Ti5Al2C3(0001)/ZnCr2O4(111) Schottky contact; r²SCAN+rVV10 with HSE06 band edges (remark: this method failed a lab check: a barrier's change between two metals on one substrate); n-type barrier height 1.72 eV; p-type barrier height 2.54 eV
InTe(100)/AlAs(110) Schottky contact; r²SCAN+rVV10 with HSE06 band edges (remark: this method failed a lab check: a barrier's change between two metals on one substrate); n-type barrier height 0.974 eV; p-type barrier height 1.01 eV
Lu5Si3 on Ge(001); r²SCAN with HSE06 band edges; n-type barrier height 0.246 eV; p-type barrier height 0.407 eV
Cmcm HfSi2(010) on F-43m CdTe(110); r²SCAN+rVV10 with HSE06 band edges (remark: this method failed a lab check: a barrier's change between two metals on one substrate); n-type barrier height 0.286 eV; p-type barrier height 1.01 eV
NbSe2(0001)/Ag3AsS4(110) Schottky contact; r²SCAN+rVV10 with HSE06 band edges (remark: this method failed a lab check: a barrier's change between two metals on one substrate); n-type barrier height 1.17 eV; p-type barrier height 0.422 eV
Pm-3m ZrRh3(111) on P63/mmc MoS2(0001); r²SCAN+rVV10 with HSE06 band edges (remark: this method failed a lab check: a barrier's change between two metals on one substrate); n-type barrier height 0.513 eV; p-type barrier height 0.933 eV
Ni2Ge(100)/LuNbO4(010) Schottky contact; r²SCAN+rVV10 with HSE06 band edges (remark: this method failed a lab check: a barrier's change between two metals on one substrate); n-type barrier height 0.622 eV; p-type barrier height 4.58 eV
IrO2(100)/Mg2Ge(110) Schottky contact; r²SCAN+rVV10 with HSE06 band edges (remark: this method failed a lab check: a barrier's change between two metals on one substrate); n-type barrier height 0.0769 eV; p-type barrier height 0.344 eV
CoSi2(111)/monolayer GaS; r²SCAN+rVV10 with HSE06 band edges (remark: this method failed a lab check: a barrier's change between two contacts, against spectra); n-type barrier height 1.57 eV; p-type barrier height 1.71 eV
PtSb(10-11)/SnO2(110) Schottky contact, fit 2; r²SCAN+rVV10 with HSE06 band edges (remark: this method failed a lab check: a barrier's change between two metals on one substrate); n-type barrier height 0.0244 eV; p-type barrier height 2.83 eV
Ag(100)/TlSe(110) Schottky contact, fit 3; r²SCAN+rVV10 with HSE06 band edges (remark: this method failed a lab check: a barrier's change between two metals on one substrate); n-type barrier height 0.258 eV; p-type barrier height 0.265 eV
Ga2AsSb(001)–Er3Si5 interface; r²SCAN with HSE06 band edges (remark: this method failed a lab check: a barrier's change between two contacts on one III–V crystal; this method failed a lab check: a barrier's change between two nitrides or other such compounds on Si or Ge; 4f levels left out); n-type barrier height -0.185 eV; p-type barrier height 0.596 eV
Pd(001)/SnO2(100) (rutile structure); r²SCAN+rVV10 with HSE06 band edges; n-type barrier height 0.0861 eV
P6/mmm ZrB2(0001) on Pnma YFeO3(110); r²SCAN+rVV10 with HSE06 band edges (remark: this method failed a lab check: a barrier's change between two metals on one substrate); n-type barrier height 1.04 eV; p-type barrier height 2.59 eV
Si(100)–Nb3Ge interface; r²SCAN with HSE06 band edges; n-type barrier height 0.259 eV; p-type barrier height 0.860 eV
Pm-3m MgAg(110) on Fm-3m CaF2(111); r²SCAN+rVV10 with HSE06 band edges (remark: this method failed a lab check: a barrier's change between two metals on one substrate); n-type barrier height 2.39 eV; p-type barrier height 7.10 eV
Hf5Te4(110)/CaGa4O7(110) Schottky contact; r²SCAN+rVV10 with HSE06 band edges (remark: this method failed a lab check: a barrier's change between two metals on one substrate); n-type barrier height 0.449 eV; p-type barrier height 4.04 eV
Fm-3m Ag(111) on R-3m Ba3P2O8(0001); r²SCAN+rVV10 with HSE06 band edges (remark: this method failed a lab check: a barrier's change between two metals on one substrate); n-type barrier height 4.67 eV; p-type barrier height 2.39 eV
P-6m2 WC(10-11) on P63/mmc SrAgP(0001); r²SCAN+rVV10 with HSE06 band edges (remark: this method failed a lab check: a barrier's change between two metals on one substrate); n-type barrier height 1.03 eV; p-type barrier height -0.0830 eV
monolayer SnSe on TaS2; r²SCAN+rVV10 with HSE06 band edges (remark: this method failed a lab check: a barrier's change between two contacts, against spectra); n-type barrier height 1.55 eV; p-type barrier height -0.00712 eV
Ru(0001)/InP(110) Schottky contact, fit 4; r²SCAN+rVV10 with HSE06 band edges (remark: this method failed a lab check: a barrier's change between two metals on one substrate); n-type barrier height 0.0993 eV; p-type barrier height 1.28 eV; vs expt.: Ru on InP: Schottky barrier for holes = 0.57 eV (in air)
NbP(001)/trigonal GeO2(01-11) Schottky contact, fit 2; r²SCAN+rVV10 with HSE06 band edges (remark: this method failed a lab check: a barrier's change between two metals on one substrate); n-type barrier height 1.07 eV; p-type barrier height 4.36 eV
monolayer PtTe2 on V(100); r²SCAN+rVV10 with HSE06 band edges (remark: the sheet didn't stay whole; this method failed a lab check: a barrier's change between two contacts, against spectra); n-type barrier height 1.38 eV; p-type barrier height -0.730 eV
ScPd3(110)/ThO2(110) Schottky contact; r²SCAN+rVV10 with HSE06 band edges (remark: this method failed a lab check: a barrier's change between two metals on one substrate); n-type barrier height 1.77 eV; p-type barrier height 4.26 eV